First-principles data

triclinic Pd2NiCo3Fe2 (P-1) was studied in EAM (force field), where its volume equals 12.2 Å³/atom.
Within M05-2X, trigonal ZrHf2S4Se2 (P-3m1) is found to have a calculated widest gap near the Fermi level of 3.220 eV and a calculated gap between filled and empty levels of 3.220 eV.